Computed values

SevenNet-l3i5+D3(BJ) (machine-learned potential) run on SrPbScBiO6 (R3) (remark: doubtful: the cell and its end members may not have kept one structure) finished: ΔE_mix vs. R-3 Sr2ScBiO6 and R-3 Pb2ScBiO6 = 0.196 meV/atom